Simulation summary

- double perovskite LiBa₂OsO₆, (110) surface plane: DFT (r2SCAN) surface energy σ 0.70 J/m^2
- Na₂CdSe₂ [Ibam], (101) surface plane: r²SCAN+rVV10 surface energy σ 0.44 J/m^2
- LiIrPd₃CdZn₂ [Cmme], (111) surface plane: DFT (r2SCAN) surface energy σ 1.34 J/m^2
- Ba₂LuBO₂N₂ [C2/m], (111) surface plane: DFT (r2SCAN) surface energy σ 0.87 J/m^2
- Pt₁₁Ge₆ [Amm2], (101) surface plane: DFT (r2SCAN) surface energy σ 1.19 J/m^2
- Li2MgO2 [P42/nmc], (102) surface: DFT (r2SCAN) surface energy σ 0.83 J/m^2
- Be₆BN₄ [P3m1], (011̄1) surface plane: DFT (r2SCAN) surface energy σ 1.60 J/m^2
- Ca2AgIO6 [Pnnm], (101) surface: DFT (r2SCAN) surface energy σ 0.80 J/m^2
- PaCuSi [P6₃/mmc], (101̄3) surface plane: DFT (r2SCAN) surface energy σ 1.92 J/m^2
- Ti₄Ru₃ [R3̄], (134̄1) surface plane: DFT (r2SCAN) surface energy σ 2.78 J/m^2
- NH4Mo6S12·3NH3 [P1], (001) surface: r²SCAN+rVV10 surface energy σ 0.22 J/m^2
- HfReO₄(AsO₄) [P2₁/m], (001) surface plane: r²SCAN+rVV10 surface energy σ 0.14 J/m^2
- SrInNb₂O₆ [Fm3̄m], (211) surface plane: DFT (r2SCAN) surface energy σ 0.90 J/m^2
- Li₃Mg₂Zn₂NbS₈ [P4̄], (113) surface plane: DFT (r2SCAN) (remark: perhaps lowered by a distortion) surface energy σ 0.54 J/m^2
- Hf₃Al₃C₅ [P6₃/mmc], (0001) surface plane: DFT (r2SCAN) surface energy σ 1.78 J/m^2
- BaTa₂Se₄ [Pbcm], (010) surface plane: DFT (r2SCAN) surface energy σ 0.64 J/m^2
- Zr₁₅WO₉N₁₆ [P1], (100) surface plane: DFT (r2SCAN) surface energy σ 1.42 J/m^2
- NaZr₃N₃H [Pm3̄m], (100) surface plane: DFT (r2SCAN) surface energy σ 0.28 J/m^2
- Al₂CS [P4̄m2], (001) surface plane: DFT (r2SCAN) (remark: may be polar) surface energy σ 2.53 J/m^2
- Er₆RuPd₂ [P6̄2m], (112̄0) surface plane: DFT (r2SCAN) surface energy σ 1.12 J/m^2
- Na2Ni2Rh2AlSi3 [P4mm], (001) surface, no spin: r²SCAN+rVV10 surface energy σ 0.38 J/m^2
- Mo₄Cr₄Mn₄Si₂₃ [C2], (261) surface plane, NSP calculation: DFT (r2SCAN) (remark: may be polar) surface energy σ 2.03 J/m^2
- Cs3CaSn2Br9 [Ima2], (611) surface: r²SCAN+rVV10 (remark: perhaps lowered by a distortion) surface energy σ 0.24 J/m^2
- ScW2Mo [F-43m], (111) surface: DFT (r2SCAN) surface energy σ 2.41 J/m^2